We ran rVV10 on neutral V_Se in Sn2SSe in R3m (28-atom cell) (remark: doubtful: it relaxed to a cell whose proportions differ from the given one's by over 8%) and found that its calculated HOMO-LUMO gap is 0.114 eV.

When neutral V_Sb (site 1 of 2) in Ga7PAs4Sb2 in C2 (28-atom cell) is calculated with PBEsol+D3, the calculated HOMO-LUMO gap is 0.000 eV.

We ran LDA on Ag substituting for W in tetragonal WO3 in P4/ncc (1 in 8) and found that its calculated HOMO-LUMO gap is 0.000 eV.

When GaAlNP in Pmc21 is calculated with GGA-PBEsol, the calculated HOMO-LUMO gap is 0.123 eV.